| compound | space group | functional | structural energy difference relative to the C2/m form [meV/atom] |
|---|---|---|---|
| rutile-type ZrO2 | P4_2/mnm | GGA-PBEsol | -19.29 |